First-principles data

1. α-Si3N4 (P31c), Ir on Si's site, on the 6c site with 4 N neighbours at a mean 1.74 Å: DD-RSH-CAM (remark: not converged with the cell's size; spin-orbit coupling matters here, and is left out; less sure for a partly filled d or f shell; a charge may not be stable; the carriers may be the host's own) transition level above valence band (+2/+1) 0.21 eV, transition level below conduction band (+2/+1) 7.04 eV
2. gaseous Zn(allyl)2, name: bis(allyl)zinc: ωB97M-V//ωB97X-D3(BJ) C 2p share of the orbital emptied by vertical ionization 92 %, root-mean-square radius of the orbital emptied by vertical ionization 2.8 Å
3. amorphous HfO2 with 6.7 OH per nm², (cyclopentadienyl)tris(dimethylamido)hafnium adsorbed on a full inhibitor layer of hexanethiol (bound by HexSH + OH* → C6H13S* + H2O; 4.2 per nm²), less one molecule per cell,, 1.19 nm² cell: transition-state theory on HSE06-D3(BJ)//r2SCAN+rVV10 (remark: not checked against measurements; one patch of a glass that a learned potential made; the reference layer relaxed to a lower form; with estimated vibrations) Arrhenius activation energy of molecular desorption (250 °C) 0.82 eV, log10 of the rate constant of molecular desorption in s⁻¹ (150 °C) 9.3, log10 of the rate constant of molecular desorption in s⁻¹ (250 °C) 11.2, log10 of the rate constant of molecular desorption in s⁻¹ (350 °C) 12.4
4. AlRh (Pm-3m), free-standing 1.94 nm thick (100) film, thickness 13 atomic layers, two Al-terminated surfaces, T = 300 K, I ∥ [010]: PBEsol on rescaled r2SCAN geometries (remark: not checked against measurements) ballistic conductance per width (Fermi level shifted by -0.2 eV) 12.3 G₀/nm, ballistic conductance per width (Fermi level shifted by -0.1 eV) 14.6 G₀/nm, ballistic conductance per width (Fermi level shifted by +0.1 eV) 17.6 G₀/nm, ballistic conductance per width (Fermi level shifted by +0.2 eV) 19.2 G₀/nm